DFT results

wurtzite GaN (P63mc), B on Ga's site next to Be on Ga's site, charge 0, Cs symmetry; PBEsol at r2SCAN's lattice; mean separation of the defect's boron atom from 3 neighbouring nitrogen atoms 1.631 angstrom; mean separation of the defect's beryllium atom from 3 neighbouring nitrogen atoms 1.715 angstrom